r²SCAN predicts that a Ga atom (bonded to 5 O; 2.74 Å from the defect) at an O vacancy holding one H (charge +1; as H on metal; the missing O was bonded to 3 In and 1 Zn; nearest metals In at 2.1 Å, In at 2.1 Å, In at 2.5 Å, Zn at 2.7 Å and Ga at 3.1 Å) in a-InGaZnO4 model prepared by cooling at 3 K/ps (remark: such values missed their lab check; a learned potential made the glass) has a quadrupole coupling C_Q of ⁷¹Ga of 20.9 MHz and a field-gradient asymmetry η of 0.23.